First-principles data

Calculations on Cs2SrCo3F12 (C2/m) with r2SCAN+U yield a 5p orbital population per Cs atom (occupied states) of 6.0, a centre of gravity of the occupied Cs 5p states with respect to the top of the valence band of -6.76 eV, a 3d orbital population per Co atom (occupied states) of 6.8, a centre of gravity of the occupied Co 3d states with respect to the top of the valence band of -4.90 eV, a 2p orbital population per F atom (occupied states) of 5.7 and a centre of gravity of the occupied F 2p states with respect to the top of the valence band of -4.02 eV.